Relaxed structures from a DFT study of these cases:
- an As dangling bond (backed by two Ga and one In) with added Cl near the interface of Al2O3 on In0.5Ga0.5As(110)
- an As dangling bond (backed by two Ga and one In) near the interface of Al2O3 on In0.5Ga0.5As(110)

They can include metastable forms and reference structures, such as a clean host or a free molecule. Learned potentials proposed many of the starting structures, and made any amorphous part.

A periodic cell (Al60As54ClGa30H3In24O90, charge -1, net moment 1 μB), relaxed in r2SCAN:
262
Lattice="11.849 0 0 0 12.4576 0 0.4713 -0.3127 30.4117" pbc="T T T"
As 1.597 8.311 0.239
As 7.365 8.433 0.176
As 1.603 4.138 0.251
As 1.629 0.052 0.354
As 7.644 4.579 0.402
Cl 8.316 11.979 0.493
Ga 3.009 6.233 0.553
Ga 8.889 6.643 0.624
As 6.253 1.518 0.802
Ga 9.124 9.941 0.764
Ga 2.688 10.373 0.94
Ga 2.69 2.138 1.116
Ga 8.409 2.442 1.252
In 11.877 -0.023 2.445
In 0.095 4.17 2.407
In 5.922 4.189 2.494
In 0.277 8.232 2.501
In 6.035 8.279 2.454
As 4.348 6.262 2.641
As 10.362 6.279 2.579
As 10.307 2.095 2.713
As 4.388 10.338 2.703
In 5.793 0.054 2.832
As 10.463 10.248 2.753
As 4.22 2.191 2.999
As 7.56 4.112 4.613
Ga 8.945 6.194 4.645
As 7.557 8.254 4.616
As 1.565 -0.019 4.657
As 1.518 4.211 4.683
Ga 3.04 6.19 4.72
As 1.69 8.262 4.698
Ga 8.944 10.301 4.709
Ga 2.989 10.374 4.745
As 7.6 12.403 4.718
Ga 8.942 2.05 4.775
Ga 2.799 2.123 4.951
In 5.984 4.088 6.729
In 5.967 8.247 6.711
In 11.881 8.243 6.716
In 11.871 -0.069 6.755
In 5.975 -0.044 6.786
As 10.297 2.023 6.836
In 11.835 4.143 6.78
As 4.387 6.156 6.779
As 10.244 6.199 6.766
As 4.377 10.338 6.789
As 10.282 10.315 6.78
As 4.35 2.03 6.87
As 1.632 -0.075 8.837
As 1.618 4.08 8.844
As 7.57 4.07 8.838
Ga 2.998 6.147 8.816
Ga 8.911 6.165 8.842
As 1.636 8.226 8.797
As 7.554 8.239 8.815
Ga 3.001 10.307 8.842
Ga 8.92 10.312 8.827
As 7.563 -0.064 8.879
Ga 2.989 2.008 8.915
Ga 8.937 2.001 8.893
As 4.398 6.117 10.844
In 11.905 -0.1 10.926
In 5.977 4.033 10.919
In 11.897 4.046 10.945
As 10.296 6.127 10.912
In 5.975 8.197 10.895
In 11.899 8.214 10.878
As 4.398 10.278 10.886
As 10.284 10.289 10.879
In 5.96 -0.082 10.951
As 4.362 1.978 10.969
As 10.291 1.973 10.976
Ga 3.062 6.106 12.889
As 1.702 8.187 12.916
Ga 8.844 10.3 12.88
Ga 8.914 1.942 13.047
As 1.709 4.034 12.988
As 7.524 4.016 13.043
Ga 8.894 6.076 12.955
As 7.554 8.167 12.984
Ga 3.103 10.253 12.974
As 1.721 12.31 12.975
As 7.492 -0.094 13.07
Ga 3.06 1.951 13.063
In 11.788 8.171 14.84
As 10.233 10.23 14.853
In 11.855 12.256 14.93
As 10.439 1.95 15.025
As 10.32 6.029 14.964
As 4.337 6.096 14.991
In 11.999 4.02 15.075
In 5.984 8.13 15.094
As 4.473 10.258 15.063
As 4.429 1.934 15.176
In 5.971 4.03 15.19
In 6.161 -0.098 15.384
Ga 2.547 6.337 16.67
Ga 2.749 9.94 16.786
Ga 8.939 10.24 16.936
Ga 2.813 1.952 17.03
As 7.923 3.778 17.016
Ga 9.005 5.978 17.04
As 1.659 12.221 16.98
As 1.065 8.192 17.107
As 7.596 8.03 17.189
As 1.49 4.154 17.332
Ga 9.62 1.71 17.356
As 7.815 -0.062 17.453
O 3.572 6.663 18.246
H 3.507 9.5 18.202
H 7.205 3.878 18.349
O 10.397 10.008 18.262
O 10.797 2.829 18.47
O 9.999 5.545 18.842
O 3.443 1.467 18.892
O 10.526 0.496 18.996
O 5.015 4.118 19.089
Al 11.366 4.441 19.094
Al 11.066 11.358 19.177
Al 2.162 0.15 19.314
Al 3.856 5.372 19.386
Al 3.909 7.999 19.369
Al 7.113 8.482 19.617
O 5.304 9.105 19.566
Al 9.818 9.132 19.715
O 8.132 9.907 19.663
O 0.856 11.198 19.771
O 8.843 7.694 19.859
Al 11.207 1.836 19.962
Al 4.065 2.738 19.961
O 6.35 11.605 20.066
O 2.838 4.149 20.204
Al 9.049 6.06 20.247
O 3.294 11.282 20.201
O 1.154 1.387 20.258
Al 6.291 4.063 20.335
O 2.345 8.378 20.295
O 5.981 2.342 20.377
O 0.741 5.718 20.388
O 4.607 6.64 20.396
Al 4.958 10.644 20.373
O 7.396 5.43 20.497
Al 1.974 10.111 20.527
O 11.359 8.574 20.643
Al 6.383 0.723 20.741
O 10.993 3.623 20.739
O 10.149 10.778 20.741
Al 8.173 11.239 20.741
Al 0.854 7.416 20.859
O 8.115 0.573 21.086
O 6.791 7.983 21.383
Al 1.714 4.649 21.473
Al 5.962 6.388 21.536
O 3.6 2.173 21.639
O 10.719 1.205 21.67
Al 1.91 1.815 21.787
O 5.457 4.569 21.832
O 9.881 5.96 21.861
O 5.305 0.434 22.049
Al 11.264 9.979 21.951
O 1.277 9.978 22.142
O 5.057 10.21 22.119
Al 9.066 1.443 22.231
Al 10.264 4.23 22.238
O 7.839 10.517 22.37
O 1.195 3.235 22.501
Al 6.545 9.28 22.541
O 8.799 3.176 22.594
O 2.691 5.47 22.687
O 0.638 7.097 22.68
O 1.463 0.523 22.939
Al 4.875 1.986 22.972
Al 10.701 7.173 22.989
Al 11.515 0.443 23.052
O 5.245 6.639 23.116
O 10.489 8.901 23.145
Al 4.825 11.64 23.242
Al 4.395 5.061 23.305
O 11.108 11.257 23.279
O 9.011 0.464 23.703
O 11.193 4.419 23.709
Al 2.051 9.68 23.705
O 2.971 8.196 23.806
O 6.514 1.988 23.863
Al 2.037 6.643 23.89
Al 8.04 11.406 23.928
O 4.337 3.44 24
O 4.123 0.752 24.102
Al 7.65 3.33 24.102
O 3.284 10.909 24.122
O 6.226 8.757 24.165
O 6.344 11.729 24.166
Al 0.522 3.021 24.287
O 11.236 1.589 24.354
Al 4.609 7.672 24.379
Al 2.394 0.589 24.468
O 6.949 4.784 24.613
O 10.206 6.742 24.617
Al 10.792 10.043 24.575
O 2.12 2.27 24.924
O 3.689 6.04 24.886
O 0.769 9.676 24.877
O 8.939 10.291 24.931
Al 9.551 1.314 25.242
Al 6.104 0.684 25.279
O 8.882 2.966 25.331
Al 11.309 5.364 25.257
O 0.994 6.407 25.366
Al 3.753 2.818 25.541
O 12.153 3.866 25.843
Al 6.641 8.537 25.882
O 2.119 -0.173 26.017
O 7.817 0.521 25.963
O 7.614 7.041 26.036
Al 3.401 11.066 25.965
O 4.913 8.178 26.096
Al 6.929 5.351 26.248
Al 9.362 7.058 26.16
O 5.051 1.801 26.275
O 10.858 10.304 26.339
O 5.021 11.488 26.263
Al 3.871 5.628 26.625
O 3.061 4.015 26.705
Al 0.746 9.939 26.738
O 10.304 5.687 26.768
O 2.617 9.706 26.76
Al 9.068 10.127 26.766
O 10.156 1.503 26.878
O 7.218 9.85 26.899
O 5.465 5.482 27.067
Al 1.276 6.816 27.117
Al 9.085 3.093 27.157
Al 1.39 3.677 27.228
O 9.526 8.394 27.284
O 7.841 4.376 27.433
O 2.99 6.981 27.419
O 12.243 8.268 27.543
Al 3.832 8.586 27.473
Al 5.843 10.778 27.668
Al 1.81 0.319 27.823
Al 8.032 0.392 27.754
O 1.03 1.999 27.787
O 0.835 5.282 27.945
O 0.64 11.372 27.932
O 9.187 11.496 27.917
Al 5.005 1.26 28.048
O 6.356 -0.061 28.238
O 3.465 0.522 28.225
Al 11.166 1.864 28.287
O 8.101 2.067 28.275
O 10.487 3.538 28.345
Al 10.946 5.23 28.371
O 4.824 9.609 28.434
Al 10.773 8.263 28.591
O 5.424 2.748 28.794
Al 6.986 3.413 28.78
Al 10.839 11.464 28.786
O 10.967 0.618 29.409
O 10.586 6.641 29.353
O 10.712 9.775 29.494
H 4.549 5.901 29.815

A periodic cell (Al60As54ClGa30H3In24O90, charge -1, net moment 1 μB), relaxed in r2SCAN:
262
Lattice="11.849 0 0 0 12.4576 0 0.4713 -0.3127 30.4117" pbc="T T T"
As 7.74 12.171 0.048
As 1.572 4.078 0.228
As 7.393 8.303 0.177
As 1.561 8.232 0.255
As 7.843 4.102 0.441
As 1.539 12.384 0.381
Ga 9.146 1.745 0.495
Ga 3 6.161 0.547
Ga 8.998 10.122 0.627
Ga 8.856 6.436 0.662
Ga 2.653 10.289 0.944
Ga 2.639 2.025 0.971
Cl 7.544 12.389 2.242
In 0.082 4.042 2.408
In 6.085 4.138 2.466
In 0.155 8.221 2.486
In 6.059 8.2 2.455
As 4.393 6.154 2.606
As 10.364 6.166 2.595
In 0.092 12.325 2.591
As 10.338 1.934 2.67
As 4.327 2.144 2.739
As 4.308 10.177 2.744
As 10.321 10.254 2.7
In 5.37 12.384 3.515
As 1.557 4.107 4.646
As 7.548 8.189 4.639
As 7.571 4.054 4.651
Ga 3.046 6.113 4.678
Ga 8.956 6.131 4.667
As 1.609 8.15 4.688
As 1.651 12.35 4.716
Ga 8.911 1.97 4.756
Ga 2.917 2.065 4.794
Ga 2.938 10.208 4.812
Ga 8.889 10.262 4.755
As 7.516 12.355 5.115
In 5.968 8.172 6.742
As 4.327 1.995 6.849
As 10.294 1.964 6.819
In 5.986 4.036 6.757
In 11.866 4.058 6.762
As 4.366 6.097 6.765
As 10.255 6.112 6.779
In 11.862 8.169 6.755
As 10.289 10.264 6.788
In 11.883 12.346 6.776
As 4.348 10.237 6.851
In 5.869 12.352 7.128
Ga 2.993 6.099 8.82
As 1.613 8.163 8.833
As 7.563 8.177 8.83
Ga 8.927 10.252 8.848
Ga 2.955 1.978 8.902
Ga 8.95 1.962 8.905
As 1.599 4.046 8.859
As 7.563 4.014 8.864
Ga 8.915 6.097 8.857
Ga 2.97 10.236 8.893
As 1.625 12.332 8.863
As 7.592 12.34 9.058
As 4.395 6.08 10.846
In 5.967 3.991 10.946
As 10.275 6.081 10.936
In 5.973 8.16 10.908
In 11.877 8.162 10.914
As 4.387 10.235 10.923
As 10.281 10.248 10.902
In 11.893 12.324 10.947
As 4.343 1.944 10.958
As 10.284 1.939 10.996
In 11.883 4.012 10.965
In 5.933 12.34 11.077
Ga 3.054 6.081 12.891
As 1.691 8.154 12.938
Ga 8.83 10.276 12.897
As 1.704 4.013 12.996
Ga 8.873 6.049 12.974
As 7.542 8.146 13.001
Ga 3.086 10.219 13.005
As 1.712 12.282 12.987
Ga 3.045 1.928 13.06
Ga 8.903 1.926 13.071
As 7.504 3.991 13.076
As 7.49 -0.116 13.155
In 11.772 8.152 14.857
As 10.226 10.217 14.861
In 11.839 12.249 14.932
As 10.435 1.945 15.036
As 10.306 6.012 14.974
As 4.325 6.088 14.993
In 11.996 4.014 15.082
In 5.968 8.123 15.107
As 4.454 10.247 15.093
As 4.416 1.921 15.177
In 5.95 4.02 15.227
In 6.136 -0.11 15.449
Ga 2.535 6.351 16.664
Ga 2.715 9.937 16.797
Ga 8.926 10.25 16.936
Ga 2.803 1.961 17.023
As 7.921 3.774 17.04
As 1.643 12.229 16.983
Ga 8.997 5.981 17.051
As 1.038 8.187 17.131
As 7.589 8.036 17.191
As 1.49 4.169 17.335
Ga 9.618 1.724 17.362
As 7.824 -0.05 17.479
O 3.569 6.691 18.234
H 3.471 9.507 18.227
O 10.394 10.025 18.26
H 7.253 3.846 18.405
O 10.803 2.859 18.467
O 9.996 5.566 18.847
O 3.447 1.482 18.89
O 10.535 0.523 18.983
O 5.008 4.146 19.072
Al 11.369 4.468 19.084
Al 11.065 11.382 19.16
Al 2.162 0.171 19.305
Al 3.85 5.4 19.371
Al 3.899 8.027 19.356
Al 7.108 8.503 19.609
O 5.3 9.125 19.558
Al 9.809 9.158 19.711
O 8.124 9.927 19.666
O 0.848 11.223 19.773
Al 11.217 1.865 19.942
Al 4.062 2.767 19.943
O 8.84 7.72 19.858
O 6.34 11.623 20.063
O 1.157 1.415 20.245
O 2.835 4.177 20.197
Al 9.044 6.088 20.242
O 3.29 11.305 20.201
Al 6.29 4.095 20.309
O 2.339 8.403 20.301
O 5.971 2.374 20.372
O 0.739 5.754 20.384
O 4.599 6.666 20.388
Al 4.951 10.66 20.361
O 7.387 5.467 20.493
Al 1.969 10.135 20.518
Al 6.375 0.751 20.711
O 11.008 3.655 20.735
O 11.343 8.599 20.651
O 10.14 10.813 20.733
Al 8.167 11.269 20.728
Al 0.847 7.449 20.851
O 8.106 0.607 21.062
O 6.788 8.013 21.38
Al 1.709 4.683 21.459
Al 5.959 6.418 21.521
O 10.722 1.236 21.646
O 3.6 2.208 21.628
Al 1.913 1.851 21.766
O 5.455 4.596 21.82
O 9.877 5.994 21.856
Al 11.25 10.015 21.941
O 5.302 0.47 22.031
O 1.26 10.009 22.13
O 5.054 10.234 22.113
Al 9.068 1.479 22.192
Al 10.269 4.266 22.222
O 7.837 10.556 22.369
O 1.203 3.267 22.492
Al 6.549 9.313 22.534
O 8.801 3.21 22.575
O 2.68 5.506 22.677
O 0.633 7.14 22.679
O 1.473 0.556 22.917
Al 4.881 2.031 22.941
Al 11.525 0.478 23.022
Al 10.693 7.218 22.973
O 5.24 6.669 23.104
O 10.48 8.945 23.148
Al 4.825 11.673 23.214
Al 4.384 5.096 23.279
O 11.11 11.299 23.274
O 9.014 0.502 23.664
O 11.196 4.45 23.695
Al 2.028 9.711 23.685
O 6.512 2.032 23.845
O 2.963 8.239 23.806
Al 2.03 6.682 23.879
Al 8.031 11.456 23.926
O 4.339 3.479 23.983
O 4.152 0.795 24.103
Al 7.652 3.371 24.075
O 3.252 10.963 24.082
O 6.224 8.787 24.16
O 6.33 11.761 24.151
O 11.243 1.628 24.321
Al 0.533 3.056 24.263
Al 2.415 0.614 24.436
Al 4.605 7.705 24.365
O 6.963 4.816 24.622
O 10.202 6.778 24.601
Al 10.782 10.092 24.57
O 2.127 2.293 24.907
O 3.681 6.078 24.872
O 0.757 9.722 24.876
O 8.936 10.34 24.932
Al 6.079 0.737 25.234
Al 9.566 1.349 25.185
Al 11.309 5.399 25.234
O 8.886 2.995 25.304
O 0.989 6.446 25.359
Al 3.754 2.854 25.516
O 12.164 3.899 25.822
O 7.812 0.534 25.893
Al 6.632 8.566 25.878
Al 3.38 11.063 25.918
O 2.14 -0.137 25.994
O 7.605 7.071 26.039
Al 9.354 7.084 26.141
O 4.902 8.212 26.087
O 4.988 11.478 26.231
O 5.053 1.853 26.28
Al 6.924 5.378 26.259
O 10.848 10.361 26.348
Al 3.867 5.669 26.608
O 3.071 4.048 26.689
O 10.292 5.705 26.739
Al 0.731 9.969 26.73
O 10.17 1.491 26.822
O 2.593 9.736 26.76
Al 9.06 10.148 26.761
O 7.213 9.883 26.896
Al 9.067 3.132 27.111
O 5.453 5.505 27.064
Al 1.267 6.855 27.11
Al 1.404 3.726 27.205
O 9.525 8.421 27.267
O 7.828 4.4 27.45
O 2.981 7.013 27.407
O 12.23 8.306 27.537
Al 3.82 8.614 27.468
Al 5.811 10.799 27.642
Al 7.985 0.418 27.665
O 1.046 2.03 27.739
Al 1.842 0.37 27.755
O 0.833 5.312 27.926
O 0.626 11.475 27.898
O 9.174 11.546 27.927
Al 5.001 1.297 28.042
O 6.315 -0.019 28.143
Al 11.189 1.919 28.171
O 8.101 2.07 28.189
O 3.455 0.589 28.257
O 10.486 3.557 28.275
Al 10.942 5.256 28.339
O 4.81 9.633 28.429
Al 10.758 8.272 28.595
Al 10.86 11.504 28.735
Al 7.023 3.396 28.817
O 5.485 2.676 28.936
O 10.573 6.643 29.33
O 10.908 0.731 29.4
O 10.715 9.833 29.426
H 4.502 5.851 29.774

A periodic cell (Al60As54ClGa30H3In24O90, charge -2), relaxed in r2SCAN:
262
Lattice="11.849 0 0 0 12.4576 0 0.4713 -0.3127 30.4117" pbc="T T T"
As 1.599 8.284 0.249
As 7.38 8.409 0.159
As 1.593 4.082 0.277
As 7.824 4.638 0.305
As 1.629 0.033 0.375
Cl 8.208 11.943 0.508
Ga 2.996 6.182 0.561
Ga 8.962 6.673 0.61
As 6.269 1.771 0.847
Ga 9.094 9.955 0.759
Ga 2.675 10.348 0.967
Ga 8.504 2.454 1.138
Ga 2.663 2.101 1.243
In 5.951 3.985 2.354
In 0.078 4.147 2.426
In 6.008 8.219 2.413
In 0.268 8.221 2.507
In 11.856 12.408 2.453
As 4.401 6.126 2.6
As 10.365 6.27 2.605
As 10.302 2.071 2.715
As 4.41 10.335 2.687
In 5.705 0.156 2.762
As 10.436 10.227 2.75
As 4.078 2.176 3.194
As 7.519 4.08 4.567
Ga 8.905 6.161 4.636
As 7.522 8.225 4.593
As 1.461 4.169 4.725
Ga 3.048 6.099 4.672
As 1.714 8.203 4.68
Ga 2.988 10.332 4.727
Ga 8.888 10.288 4.687
As 1.472 12.327 4.709
As 7.541 12.39 4.66
Ga 8.898 2.027 4.754
Ga 2.642 2.016 5.033
In 5.944 -0.066 6.748
In 5.947 4.034 6.68
In 5.939 8.206 6.688
In 11.867 8.203 6.677
As 10.258 1.987 6.829
In 11.774 4.124 6.799
As 4.364 6.112 6.764
As 10.197 6.181 6.773
As 10.217 10.247 6.777
As 4.359 10.304 6.787
In 11.787 12.318 6.789
As 4.292 1.986 6.892
As 1.586 4.047 8.849
As 7.531 4.032 8.816
Ga 2.969 6.112 8.795
Ga 8.868 6.134 8.841
As 1.608 8.196 8.78
As 7.503 8.199 8.819
Ga 2.973 10.277 8.829
Ga 8.872 10.264 8.824
As 1.599 12.349 8.843
Ga 2.964 1.975 8.935
Ga 8.904 1.969 8.88
As 7.531 12.359 8.859
As 4.366 6.086 10.837
In 5.939 -0.109 10.933
In 5.953 4.007 10.903
In 11.871 4.021 10.945
As 10.266 6.1 10.912
In 5.937 8.169 10.897
In 11.873 8.185 10.86
As 4.369 10.255 10.885
As 10.254 10.259 10.874
In 11.878 12.328 10.927
As 10.265 1.947 10.971
As 4.34 1.95 10.988
Ga 3.039 6.082 12.883
As 1.68 8.165 12.905
Ga 8.824 10.278 12.876
Ga 8.895 1.923 13.04
As 1.687 4.011 12.993
As 7.503 3.997 13.037
Ga 8.874 6.057 12.954
As 7.53 8.146 12.984
Ga 3.081 10.233 12.971
As 1.699 12.29 12.98
As 7.472 -0.114 13.061
Ga 3.042 1.93 13.074
In 11.776 8.156 14.835
As 10.218 10.215 14.85
In 11.838 12.244 14.933
As 10.424 1.938 15.026
As 10.304 6.016 14.966
As 4.321 6.082 14.987
In 11.983 4.008 15.079
In 5.97 8.117 15.096
As 4.458 10.245 15.062
As 4.418 1.921 15.185
In 5.961 4.018 15.187
In 6.151 -0.112 15.378
Ga 2.54 6.332 16.671
Ga 2.735 9.934 16.784
Ga 8.934 10.236 16.935
Ga 2.807 1.95 17.036
As 7.915 3.773 17.02
Ga 8.998 5.973 17.045
As 1.648 12.218 16.986
As 1.053 8.184 17.105
As 7.588 8.024 17.192
As 1.481 4.151 17.335
As 7.807 -0.068 17.448
Ga 9.613 1.708 17.357
O 3.569 6.666 18.244
H 3.497 9.491 18.201
O 10.398 10.011 18.259
H 7.203 3.866 18.356
O 10.788 2.833 18.473
O 9.996 5.547 18.845
O 3.445 1.472 18.896
O 10.531 0.499 18.991
O 5.016 4.126 19.088
Al 11.363 4.444 19.095
Al 11.07 11.361 19.171
Al 2.164 0.154 19.317
Al 3.857 5.379 19.388
Al 3.91 8.006 19.362
Al 7.116 8.487 19.616
O 5.306 9.112 19.558
Al 9.822 9.139 19.716
O 8.134 9.912 19.661
O 0.857 11.203 19.777
O 8.849 7.701 19.862
Al 11.21 1.839 19.96
Al 4.068 2.746 19.963
O 6.354 11.612 20.063
O 2.838 4.156 20.203
O 3.298 11.286 20.195
O 1.159 1.393 20.259
Al 6.293 4.071 20.333
Al 9.052 6.067 20.253
O 2.348 8.383 20.294
O 5.986 2.349 20.372
O 0.745 5.728 20.388
O 4.611 6.651 20.392
Al 4.963 10.65 20.367
O 7.398 5.439 20.497
Al 1.979 10.114 20.527
O 11.368 8.584 20.638
Al 6.386 0.731 20.739
O 11 3.631 20.74
O 10.152 10.782 20.736
Al 8.177 11.244 20.738
Al 0.858 7.423 20.864
O 8.119 0.58 21.079
O 6.792 7.99 21.381
Al 1.715 4.658 21.474
Al 5.962 6.396 21.536
O 3.605 2.187 21.641
O 10.724 1.208 21.662
Al 1.917 1.826 21.788
O 5.454 4.579 21.826
O 9.886 5.967 21.863
Al 11.272 9.986 21.947
O 5.301 0.441 22.039
O 1.287 9.983 22.142
O 5.061 10.215 22.111
Al 9.072 1.448 22.225
Al 10.272 4.237 22.243
O 7.845 10.524 22.366
O 1.196 3.244 22.498
Al 6.55 9.29 22.54
O 8.807 3.181 22.581
O 2.692 5.478 22.687
O 0.643 7.104 22.682
O 1.474 0.53 22.936
Al 11.525 0.453 23.046
Al 4.881 1.993 22.979
Al 10.707 7.179 22.997
O 5.247 6.647 23.115
O 10.498 8.909 23.141
Al 4.827 11.647 23.233
Al 4.396 5.07 23.307
O 11.117 11.266 23.269
O 9.022 0.465 23.691
O 11.2 4.435 23.714
Al 2.062 9.688 23.707
O 2.976 8.203 23.801
O 6.52 1.99 23.853
Al 2.043 6.651 23.897
Al 8.044 11.415 23.929
O 4.345 3.451 24.004
O 4.126 0.753 24.094
Al 7.656 3.33 24.093
O 3.303 10.907 24.12
O 6.233 8.765 24.16
O 6.347 11.733 24.151
O 11.246 1.601 24.341
Al 0.528 3.036 24.291
Al 4.613 7.682 24.381
Al 2.399 0.611 24.471
O 6.972 4.799 24.582
O 10.213 6.755 24.623
Al 10.8 10.056 24.57
O 2.13 2.289 24.916
O 3.686 6.051 24.884
O 0.777 9.695 24.872
O 8.947 10.296 24.923
Al 9.557 1.308 25.233
Al 6.093 0.663 25.298
O 8.897 2.962 25.308
Al 11.319 5.38 25.271
O 1 6.427 25.373
Al 3.759 2.839 25.551
O 12.168 3.883 25.843
Al 6.648 8.555 25.882
O 2.139 -0.155 26.018
O 7.824 0.51 25.952
O 7.628 7.063 26.027
Al 3.424 11.087 25.96
O 4.917 8.204 26.09
Al 6.945 5.366 26.221
Al 9.374 7.079 26.171
O 5.052 1.812 26.267
O 10.869 10.343 26.327
O 5.046 11.521 26.251
Al 3.871 5.644 26.629
O 3.06 4.033 26.713
Al 0.758 9.977 26.732
O 10.322 5.717 26.782
O 2.631 9.736 26.755
Al 9.079 10.151 26.763
O 10.177 1.49 26.857
O 7.226 9.874 26.891
O 5.476 5.517 27.023
Al 9.112 3.111 27.128
Al 1.276 6.838 27.132
Al 1.385 3.697 27.25
O 9.546 8.426 27.279
O 7.868 4.395 27.385
O 2.995 7.005 27.413
O 12.264 8.312 27.53
Al 3.838 8.609 27.471
Al 5.859 10.809 27.67
Al 1.837 0.338 27.839
Al 8.046 0.412 27.753
O 1.043 2.004 27.784
O 0.646 11.406 27.931
O 9.194 11.512 27.919
O 0.839 5.303 27.956
Al 5.029 1.31 28.061
O 6.367 -0.028 28.233
O 3.492 0.555 28.228
O 8.132 2.089 28.238
Al 11.175 1.866 28.271
O 10.532 3.544 28.279
Al 10.941 5.25 28.402
O 4.833 9.638 28.419
Al 10.801 8.31 28.587
O 5.469 2.819 28.74
Al 7.049 3.448 28.781
Al 10.844 11.49 28.793
O 10.656 6.705 29.344
O 10.938 0.645 29.419
O 10.721 9.813 29.496
H 4.488 5.862 29.776
